{"compound": "InLaY₂", "space_group": "Imm2, No. 44", "method": "r²SCAN", "resistivity times mean free path along worst axis [×10⁻¹⁶ Ω m²]": 33.6}
{"compound": "CoGe₇Y₃", "space_group": "Amm2, No. 38", "method": "r²SCAN", "plasma frequency [eV]": 3.71, "rms Fermi velocity [×10⁵ m/s]": 5.50, "resistivity times mean free path [×10⁻¹⁶ Ω m²]": 21.3, "lowest plasma frequency [eV]": 2.02, "highest plasma frequency [eV]": 4.48, "resistivity times mean free path along best axis [×10⁻¹⁶ Ω m²]": 15.1}
{"compound": "GaYZn₂", "space_group": "Amm2, No. 38", "method": "r²SCAN", "resistivity times mean free path along worst axis [×10⁻¹⁶ Ω m²]": 29.0}
{"compound": "La2MgNi4As3", "space_group": "P-4m2", "method": "r²SCAN", "colour CIELAB (L*)": 74, "colour CIELAB (a*)": -2, "colour CIELAB (b*)": 3, "colour CIELAB (C*)": 3}
{"compound": "Cu₂NiS₄Sb", "space_group": "I4̄2m, No. 121", "method": "r²SCAN", "electrons per atom (filled shells, Sb 5p)": 2.5, "electrons per atom (filled shells, S 3p)": 4.7, "band centre from the Fermi level (filled shells, S 3p) [eV]": -4.48}
{"compound": "Mg3Pd2Ga", "space_group": "Fd-3m", "method": "r²SCAN", "mean Bader basin volume (Mg) [Å³]": 7.5, "mean Bader basin volume (Pd) [Å³]": 32.7, "mean Bader basin volume (Ga) [Å³]": 15.9}
{"compound": "Ba3GaSe4Cl", "space_group": "Pnma", "method": "r2SCAN+rVV10", "band centre from the valence band top (filled shells, Se 4p) [eV]": -1.37, "electrons per atom (filled shells, Cl 3p)": 5.8, "band centre from the valence band top (filled shells, Cl 3p) [eV]": -3.12}
{"compound": "ordered Mg₀.₅Zn₀.₅Se", "space_group": "Pna2₁, No. 33", "method": "r2SCAN+rVV10", "mean Bader charge (Mg) [e]": 1.65, "mean Bader charge (Zn) [e]": 0.84, "mean Bader charge (Se) [e]": -1.25}
{"compound": "Br₆MnNaTl₂", "space_group": "P1̄, No. 2", "method": "HSE06", "computed least direct gap [eV]": 1.06, "computed band gap with spin-orbit coupling [eV]": 0.99}
{"compound": "H₂K₂Po", "space_group": "C2/c, No. 15", "method": "r2SCAN+rVV10", "electron density of states mass [m_e]": 1.4, "effective density of conduction states at 300 K [per cm³]": 4e+19, "distance to the next conduction band [eV]": 0.09, "hole mass [m_e]": 12, "hole density of states mass [m_e]": 26, "effective density of valence states at 300 K [per cm³]": 3.3e+21}
{"compound": "Co4Si", "space_group": "I4/m", "method": "HSE06", "computed band gap [eV]": 0.00}
{"compound": "C₄MoTi₄", "space_group": "I4/m, No. 87", "method": "r²SCAN", "electrons per atom (filled shells, Ti 3d)": 2.8, "band centre from the Fermi level (filled shells, Ti 3d) [eV]": -2.91, "electrons per atom (filled shells, Mo 4d)": 5.0, "band centre from the Fermi level (filled shells, Mo 4d) [eV]": -2.93, "electrons per atom (filled shells, C 2p)": 3.3, "band centre from the Fermi level (filled shells, C 2p) [eV]": -3.54}